Simulation summary

PBEsol on rescaled r²SCAN geometries run on Au (gold) (space group Fm-3m), freestanding (111) thin film (t = 1.19 nm), 5 monolayers (remark: not checked against measurements) finished: energy per atom relative to the bulk crystal at 0 K = 0.177 eV per atom, effective surface energy γ_eff at 0 K (excess energy per nominal area) = 0.98 J/m2